{"formula": "Au3Cu", "sg": "C2/m, #12", "case": "Pt on the Au site (site 2 of 3), 1 out of 24", "xc": "LDA", "density of states within about 0.4 eV of the Fermi level [states/eV per atom]": 0.271}
{"formula": "TiMo7N8", "sg": "P-6m2", "xc": "WC", "density of states within about 0.4 eV of the Fermi level [states/eV per atom]": 0.418}
{"formula": "HfZr2NbN4", "sg": "P2/m, #10", "xc": "HSE06", "density of states within about 0.4 eV of the Fermi level [states/eV per atom]": 0.306}
{"formula": "LaMo2Si2C", "sg": "P4/mmm, #123", "xc": "OFR2", "density of states within about 0.4 eV of the Fermi level [states/eV per atom]": 0.515}